Formula & System & Method & Remark & Log10 of the rate of crossing the barrier in s⁻¹ (from the gas at 1 Torr, per free site, 25 °C) & Log10 of the rate of crossing the barrier in s⁻¹ (from the gas at 1 Torr, per free site, 250 °C) & Log10 of the rate of crossing the barrier in s⁻¹ (from the gas at 1 Torr, per free site, 600 °C) \\
\hline
single-silanol-terminated (101) surface of α-cristobalite SiO2 with a hydroxyl density of 4.9 nm⁻² & etch step (*NH)SiF3 + H2O(g) → *NH2 + SiF3(OH)(g) (H2O breaking the last Si-N back bond), 1.63 nm² cell & transition-state theory on r2SCAN+rVV10 & this method missed its lab check on barriers; the reference surface relaxed to a lower form & -9.0 & -4.5 & -2.0 \\